DFT results

At the r2SCAN+rVV10 level, Bi1 Sb1 Se1 Te2 in P2/m shows an atomic volume of 32.1 Å³/atom.

According to MS0, Al4 Hf1 Ti2 in I4/mmm has a ΔH_f of -0.40 eV per atom.

At the DFT-PBEsol level, C1 Si7 in I4̄2m shows a lowest q = 0 optical phonon frequency ν_opt (minus sign if imaginary) of 157.0 cm⁻¹, an average lattice thermal conductivity at 300 K of 73.79 W/(m K), a κ_L perpendicular to c at 300 K of 77.58 W/(m K), a c-axis κ_lat at 300 K of 66.22 W/(m K) and a lattice thermal conductivity (κ_xx + κ_yy + κ_zz)/3 at 300 K with one isotope per element of 77.17 W/(m K).

According to DFT-PBEsol, Ca2 O6 Pt1 Sn1 in C2/m has a calculated E_g of 1.37 eV.

At the DFT-r2SCAN level, In1 Ni6 Sn5 in R32 shows a D_calc of 8.611 g/cm³, a mean nearest-neighbour distance of 2.554 Å, a unit-cell parameter a of 6.844 Å, a c-axis lattice parameter of 15.12 Å, a mean interatomic distance between tin and its 6 nearest neighbouring atoms of 2.602 Å and a mean interatomic distance between indium and its 6 nearest neighbouring atoms of 2.631 Å.

According to PBEsol+DMFT, Al1 Ru2 Sc3 in P4/mmm has a maximum PM-phase persistent d-shell moment of 0.032 μ_B, a maximum equal-time d-shell moment of 1.437 μ_B and a QP mass enhancement of 1.048.

According to DFT-PBEsol, Br2 Ca1 Hg1 in R3̄m has a lowest q = 0 optical phonon frequency ν_opt (minus sign if imaginary) of 15.93 cm⁻¹, a one-third of the trace of the high-frequency dielectric tensor of 3.602, a mean long-wavelength refractive index of 1.898 and a birefringence (n_e − n_o) of -0.051.

According to SevenNet-0 (machine-learned potential), AgCdSeF in P4/nmm has a lowest q = 0 optical phonon frequency ν_opt (minus sign if imaginary) of -50.01 cm⁻¹.

At the WC level, Br1 Cd2 Cl1 F4 Rb2 in I4mm (P = 2 GPa) shows a calculated E_g (direct) of 2.738 eV.

At the BLYP level, Pt2CuAl in P4mm shows a N(E) within ~0.2 eV of E_F of 0.338 states/eV per atom and an average Fermi velocity of 5.306 10⁵ m/s.

According to DFT-PBEsol, Ru5 Ti1 in Cmmm (remark: without LO-TO splitting) has a highest phonon wavenumber at q = 0 (without LO–TO splitting) of 254 cm⁻¹.

At the MACE-MPA-0 (machine-learned potential) level, AgSeO3 in P21/m (remark: doubtful: it relaxed to a cell whose proportions differ from the given one's by over 8%) shows an atomic volume of 13.6 Å³/atom.